First-principles data

Calculations on monoclinic FeAuSb$_4$ in P2/m ((001) plane strained biaxially by +3%, remaining dimensions unchanged) with PET-OMat-S (machine-learned potential) yield a ΔE vs. the undeformed cell of 18.45 meV atom⁻¹ and a mean in-plane stress (negative in compression) of 3.918 GPa.
With PBEsol, we obtain for Mn2Cr3GaS8 in R-3m (remark: not the ground state) an average volume per atom of 17.9 Å3/atom.
With PBEsol, we obtain for hexagonal YAgAl in P-62m (remark: without LO-TO splitting) an ω$_{max}$(Γ) of 262 cm-1.
Calculations on scheelite-type barium tungstate with GLLB-SC yield a calculated energy gap of 7.43 eV.
Calculations on orthorhombic Mg$_2$AgBr$_5$ in Cmcm with PBE0-1/3 yield a lowest optical-branch frequency at the BZ center (negative for an imaginary mode) of -37.68 cm-1.
Calculations on monoclinic NaBi$_2$S$_3$F in P2$_1$/m with PBEsol yield a harmonic average of the effective mass of holes over crystal directions of 1.310 m₀ and a median optical excitation energy of 3.804 eV.
Calculations on tetragonal Hg$_3$SnSe$_2$Te$_2$ in P4/mmm (in the Pb$_3$SnSe$_2$Te$_2$ lattice) with mBEEF yield a density of states within about 0.2 eV of the Fermi energy of 0.491 states/eV per atom.
Calculations on orthorhombic ZrTi$_5$Ga$_2$O$_2$ in Amm2 with r²SCAN yield a density of states within about 0.2 eV of the Fermi energy of 0.604 states/eV per atom.
Calculations on rhombohedral BaNbAs$_2$ in R-3m with PBEsol yield a density of states within about 0.2 eV of the Fermi energy of 0.646 states/eV per atom, a mean magnitude of the group velocity on the Fermi surface of 3.480 10⁵ m/s, a polycrystalline shear modulus in the Voigt-Reuss-Hill approximation of 42.81 GPa, an E$_{Hill}$ of 108.9 GPa, an elastic stiffness constant C$_{11}$ of 124.4 GPa and an elastic stiffness constant C$_{12}$ of 38.05 GPa.
Calculations on monoclinic TiNb$_2$Si$_3$Ge$_3$ in C2 with AM05 yield a calculated energy gap of 0.00 eV.
With HSE06, we obtain for Ni6CoSi7 in P4/mmm (-1.5% biaxial strain in the (100) plane) a density of states within about 0.4 eV of the Fermi energy of 0.214 states/eV per atom and a mean in-plane stress (negative in compression) of -0.441 GPa.
With r²SCAN, we obtain for In3Ga3P2As4 in P3m1 an elastic stiffness constant C$_{33}$ of 149.1 GPa, an elastic stiffness constant C$_{44}$ of 30.82 GPa, a Poisson's ratio (Voigt–Reuss–Hill average) of 0.263, a Vickers hardness (empirical model) of 5.695 GPa, an aggregate compressional wave velocity V$_P$ of 4.785 km s⁻¹ and a polycrystalline transverse sound velocity of 2.712 km s⁻¹.
With HSE06, we obtain for cubic NbRh$_4$Al in F-43m (in the NbCo$_4$Al lattice) a density of states within about 0.2 eV of the Fermi energy of 0.497 states/eV per atom, a polycrystalline shear modulus in the Voigt-Reuss-Hill approximation of 192.6 GPa, an E$_{Hill}$ of 526.4 GPa, an elastic stiffness constant C$_{11}$ of 873.0 GPa, an elastic stiffness constant C$_{12}$ of 550.4 GPa and an elastic stiffness constant C$_{44}$ of 216.8 GPa.
Calculations on B2AsSb in R3m with PBEsol yield an elastic stiffness constant C$_{33}$ of 288.0 GPa, an elastic stiffness constant C$_{44}$ of 91.86 GPa, a Poisson's ratio (Voigt–Reuss–Hill average) of 0.168, a Vickers hardness (empirical model) of 15.29 GPa, an aggregate compressional wave velocity V$_P$ of 6.629 km s⁻¹ and a polycrystalline transverse sound velocity of 4.186 km s⁻¹.
Calculations on tetragonal ordered MgSe$_{0.2}$Te$_{0.8}$ in I-4 with PBEsol (remark: without LO-TO splitting) yield an ω$_{max}$(Γ) of 279 cm-1.
Calculations on CoNi6Sb in P4/mmm (-0.5% biaxial strain in the (110) plane) with r²SCAN yield a net magnetic moment μ of 0.58 μB/atom.
With HSE06, we obtain for Cu4Sn2SeSTe4 in No. 8 a density of states within about 0.4 eV of the Fermi energy of 0.102 states/eV per atom.
Calculations on trigonal Ti$_3$TaSe$_8$ in P-3m1 with rev-vdW-DF2 yield a ΔH$_f$ of -1.06 eV atom⁻¹.
With r²SCAN, we obtain for rhombohedral WCo$_4$NiSi$_9$ in R3m an a of 3.786 Å, a cell parameter along the c axis of 46.89 Å, a ρ of 6.256 g cm⁻³, a mean nearest-neighbor separation of 2.285 Å, a shortest Ni–neighbor distance in the first coordination shell of 2.329 Å and a longest Ni bond length in the first coordination shell of 2.462 Å.
Calculations on orthorhombic NbV$_2$Si in Ama2 with optB86b-vdW yield a density of states within about 0.2 eV of the Fermi energy of 1.349 states/eV per atom.
With HSE06, we obtain for trigonal ScGe$_2$BiTe$_5$ in P3m1 ((0001) plane strained biaxially by -3%, remaining dimensions unchanged) a calculated E$_g$ (direct) of 0.847 eV.
Calculations on rhombohedral Ba$_2$LaTaO$_6$ in R-3 (+1.5% strain along the [1-100] axis, no transverse cell relaxation) with BEEF-vdW (remark: doubtful) yield a harmonic average of the effective mass of holes over crystal directions of 2.241 m₀.
With r²SCAN, we obtain for monoclinic ordered Sn$_{0.5}$Ge$_{0.5}$Se in C2/m (uniaxial strain ε = -1% along [0001]) an a of 7.135 Å, a cell length b of 4.122 Å, a cell parameter along the c axis of 7.086 Å, a ρ of 5.907 g cm⁻³, a mean nearest-neighbor separation of 2.874 Å and a shortest Sn–neighbor distance in the first coordination shell of 2.972 Å.
Calculations on trigonal Ga$_2$AlBP$_3$Sb in P3m1 (ε$_{biax}$ = +0.75% in the (0001) plane) with r2SCAN-L yield a density of states within about 0.2 eV of the Fermi energy of 0.117 states/eV per atom.
Calculations on orthorhombic Al$_5$Sb$_3$Te$_3$ in Pmm2 (ε$_{biax}$ = +0.5% in the (001) plane) with TASK yield a calculated energy gap of 1.97 eV.
Calculations on C4H6Se4 in P21/c (on the lattice of C4H6S4) with rVV10 yield a polycrystalline shear modulus in the Voigt-Reuss-Hill approximation of 7.43 GPa, an E$_{Hill}$ of 20.59 GPa and a Poisson's ratio (Voigt–Reuss–Hill average) of 0.385.
Calculations on monoclinic NaLu$_2$NbO$_6$ in P2$_1$/c with HSE06 yield a calculated E$_g$ (direct) of 5.307 eV.
With r²SCAN, we obtain for hexagonal V$_2$CO in P6$_3$/mmc an incompressibility of 271 GPa.
Calculations on tetragonal CdSnZn$_2$Te$_4$ in I-4 (ε$_{biax}$ = +0.75% in the (001) plane) with HSE06 yield a calculated energy gap of 0.89 eV.
With HSE06, we obtain for tetragonal SrMoS$_4$ in I4$_1$/amd (ε$_{biax}$ = +1.5% in the (001) plane) an a of 9.751 Å, a cell parameter along the c axis of 7.583 Å, a ρ of 2.873 g cm⁻³, a mean nearest-neighbor separation of 2.319 Å, a shortest Mo–neighbor distance in the first coordination shell of 2.171 Å and a longest Mo bond length in the first coordination shell of 2.171 Å.
With PBEsol, we obtain for hexagonal Mn$_5$Ge in P-62m an elastic stiffness constant C$_{33}$ of 488.0 GPa, an elastic stiffness constant C$_{44}$ of 82.48 GPa, a Poisson's ratio (Voigt–Reuss–Hill average) of 0.349, an aggregate compressional wave velocity V$_P$ of 6.785 km s⁻¹, a polycrystalline transverse sound velocity of 3.268 km s⁻¹ and a Debye temperature (elastic) of 495.1 K.
With WC, we obtain for cubic K$_2$SnBr$_6$ (potassium hexabromostannate) in Fm-3m (in the K$_2$SnCl$_6$ lattice) a calculated energy gap of 0.70 eV.